Simulation summary

According to rev-vdW-DF2//r2SCAN+rVV10, the reaction C4H11O3Si* + H* → C4H10 + H2O3Si* at a full inhibitor layer of butyltrihydroxysilane (bound by Si(nBu)(OH)3 + OH* → SiC4H11O3* + H2O; 4.2 per nm²) on a-HfO<sub>2</sub> slab with 6.7 surface OH per nm² (cell footprint 1.19 nm²) (remark: r2SCAN+rVV10 missed its lab check on layers' densities and losses; one patch of a glass that a learned potential made; other bonds change too) has a reaction energy (to the adsorbed products) of 0.20 eV, a reaction energy (to the separated products) of 0.33 eV and a desorption energy of the gaseous product of 0.14 eV.